monoclinic hafnium(IV) oxide, Zr<sub>Hf</sub>-Al<sub>Hf</sub> complex, charge -1, atom: Zr with 7 O at 2.04 to 2.33 Å, part of the defect
functional: r2SCAN ΔSCF
remark: such values missed their lab check, which had only other elements
Zr 3d core-level shift with respect to Zr_Hf in the 0 charge state: -0.07 eV
initial-state component of the Zr 3d XPS chemical shift, referenced to zirconium substituting for hafnium in the 0 charge state: -0.05 eV
core-hole screening contribution to the Zr 3d binding-energy shift with respect to substitutional Zr_Hf with charge 0: -0.02 eV